- PtNiGe2 (space group P21/m), (010) surface, 5.4 Å film: DFT (PBE) DOS within ~0.2 eV of E_F 0.525 states/eV per atom